Computed values

Hf(HI)(NH) adsorbed on Hf/N-terminated HfN(100); rev-vdW-DF2 (remark: the program warned about an electronic state; some starts fell apart, so it may be short-lived); smallest bond length between Hf of the adsorbate and N of the surface: 2.10 Å; nearest-neighbor distance from adsorbate Hf to surface Hf: 3.07 Å; smallest bond length between I of the adsorbate and Hf of the surface: 3.35 Å; smallest bond length between N of the adsorbate and Hf of the surface: 2.09 Å; Hf-I bond length of the adsorbed species: 2.85 Å; I-H bond length of the adsorbed species: 1.94 Å
HfBr$_4$/a-Si$_2$N$_2$O (surface groups per nm²: 1.7 NH$_2$, 3.4 OH, 3.4 NH), molecularly adsorbed at 0.85 per nm²; r2SCAN+rVV10 (remark: one small patch, and a learned potential made the glass; the surface is metastable, as it has a lower form); shortest Hf_ads–N_surf bond distance: 2.38 Å; min. d(H···Br), H-bond with surface O-H as the donor: 2.37 Å; maximum change in Br–Hf bond length upon adsorption: 0.132 Å
Hf(NMe2)4 adsorbed on bare β-Mo2N(001), coverage 0.69 per nm², intact; rev-vdW-DF2 (remark: the surface is metastable, as it has a lower form); shortest Hf_ads–N_surf bond distance: 2.29 Å
HfI$_4$/NH-terminated TiN(111), NH filling the next N layer, molecularly adsorbed at 1.08 per nm²; r2SCAN+rVV10 (remark: an idealized termination); shortest Hf_ads–N_surf bond distance: 2.24 Å; min. d(H···I), H-bond with surface N-H as the donor: 2.32 Å; maximum change in Hf–I bond length upon adsorption: 0.370 Å
HfCp(NMe2)3 adsorbed on bare AlN(10-10), molecularly adsorbed at 0.59 per nm²; r2SCAN+rVV10 (remark: partly dissociated, with a bond stretched by over 18%; at best metastable, as a reacted form is lower in r2SCAN+rVV10); shortest Hf_ads–N_surf bond distance: 2.18 Å; shortest C_ads–Al_surf bond distance: 2.21 Å; shortest N_ads–Al_surf bond distance: 1.91 Å; maximum change in Hf–C bond length upon adsorption: 2.182 Å; maximum change in Hf–N bond length upon adsorption: 0.233 Å; largest C-C bond length change, adsorbed minus free molecule: 0.061 Å
adsorbed HfBr$_4$ on β-Si$_3$N$_4$(0001) with surface densities of 6.0 nm⁻² NH$_2$ and 6.0 nm⁻² NH, molecularly adsorbed at 0.67 per nm²; r2SCAN+rVV10; shortest Hf_ads–N_surf bond distance: 2.19 Å; min. d(H···Br), H-bond with surface N-H as the donor: 2.60 Å; maximum change in Br–Hf bond length upon adsorption: 0.136 Å